Ru substituting for Al at the Σ7 (321)[-111] symmetric tilt grain boundary in CsCl-type RuAl, replacing Al at a distance of 1.5 Å from the grain-boundary plane, 1.00 nm² per antisite atom / r²SCAN (remark: not checked against measurements) / E_seg vs. substitutional solute in bulk RuAl (E_seg < 0: segregation favored) -0.13 eV
Ru-for-Al substitution at the coincidence-type interphase boundary between (110)-oriented RuAl and (0001)-oriented Ti, substituting on the most open Al site, one antisite atom per 1.26 nm², matched at 10:18 surface cells, rotated by 5.3°, Ti strained by -2.2% and -4.2% / r²SCAN (remark: not checked against measurements; an idealized interface, with no sites tried inside the Ti; a lower structure may exist; a lower, rearranged form isn't counted) / E_seg vs. substitutional solute in bulk RuAl (E_seg < 0: segregation favored) -0.39 eV
Cl substituting for Ru at the coincidence interface of RuAl(110) with Ti-terminated TiN(111), one solute atom per 1.64 nm², matched at 13:21 surface cells, rotated by 11.3°, TiN strained by 1.7% and -1.2% / r²SCAN (remark: not checked against measurements; an idealized interface, with no sites tried inside the TiN) / ΔE_seg for the lowest-energy segregation site, bulk RuAl substitutional reference (negative = attractive) -1.30 eV
Ti substituting for Ru at the metastable form of the coincidence interface of RuAl(110) with O-terminated α-quartz SiO2(0001), one solute atom per 1.26 nm², matched at 10:6 surface cells, rotated by 0°, SiO2 strained by 1.1% and -1% / r²SCAN (remark: not checked against measurements; an idealized interface, with no sites tried inside the SiO2; the partner has distorted; the clean interface may be only metastable; the host has moments that may be an artifact; the interface was relaxed in a higher electronic state) / ΔE_seg for the lowest-energy segregation site, bulk RuAl substitutional reference (negative = attractive) -3.60 eV